C (Fd$\bar{3}$m), Sn$_\text{C}$–N$_\text{C}$ complex, charge 0, spin 1/2, about Cs symmetry, nucleus: Sn with 1 N at 1.85 Å and 3 C at 1.88 to 1.92 Å, part of the defect, 2.61 Å from the atom with the most spin by HSE06 hybrid DFT (remark: the isotropic part lacks core polarization) -> principal ¹¹⁹Sn hyperfine value (smallest in size) 65.9 MHz, principal ¹¹⁹Sn hyperfine value (middle in size) 77.5 MHz, principal ¹¹⁹Sn hyperfine value (largest in size) 95.2 MHz
monoclinic HfO2 (P21/c), Sn on Hf's site next to W on Hf's site, charge 0, spin 1, about C1 symmetry, nucleus: Sn with 7 O at 2.03 to 2.35 Å, part of the defect, 3.41 Å from the atom with the most spin by HSE06 hybrid DFT (remark: the isotropic part lacks core polarization) -> principal ¹¹⁹Sn hyperfine value (smallest in size) -403 MHz, principal ¹¹⁹Sn hyperfine value (middle in size) -403 MHz, principal ¹¹⁹Sn hyperfine value (largest in size) -416 MHz